Computed values

CoPdBr5 [C2/c]
functional: r²SCAN+rVV10
atomic volume: 25.2 Å³ per atom

tetragonal intermetallic Mo2MnRu4Sn [P4/mmm]
functional: r2SCAN
ρ: 10.71 g cm⁻³
cohesive energy per atom: 5.41 eV per atom
electronic DOS g(E_F): 0.75 per eV per atom

hexagonal potassium cadmium arsenide (KCdAs) [P63/mmc]
functional: r2SCAN
ε_∞ (r2SCAN): 12.05

tetragonal hafnium titanium oxide (HfTi2O6) [P42/mnm]
functional: r²SCAN+rVV10
formation enthalpy: -3.50 eV per atom

Ti2SbTe2 [R-3m]
functional: PBE
formation enthalpy: -0.55 eV per atom

monoclinic cesium copper selenide (Cs3Cu8Se8) [Cm], no spin
functional: r²SCAN+rVV10
formation enthalpy: -0.53 eV per atom

rhombohedral beryllium tungsten nitride (BeWN2) [R3m]
functional: r²SCANh
computed smallest direct band-gap energy E_g,dir: 2.04 eV
computed SOC-corrected band gap: 1.79 eV
ρ: 10.41 g cm⁻³
E_hull (compound itself excluded from the hull): -98 meV per atom

monoclinic NaH2P3O6F6 [C2/c]
functional: evGW0
computed electronic band gap: 10.86 eV

rhombohedral LiH6AsO6 [R3], compare: mixture
functional: PBE
DFT-PBE energy gap E_g: 3.95 eV

cubic intermetallic CaCePt2 [Fm-3m]
functional: PBE
magnetic moment per atom: 0.18 μ_B/atom

monoclinic vanadium fluoride (V2F7) [C2/c]
functional: r²SCAN+U
ρ: 3.03 g cm⁻³
E_hull (compound itself excluded from the hull): 7 meV per atom

NaNi2TeO6 [C2]
functional: r²SCAN+U
largest site-resolved magnetic moment: 1.69 μ_B
volume magnetization μ_0M: 0.00 T
E(lowest non-FM order) − E(FM): -2 meV per magnetic atom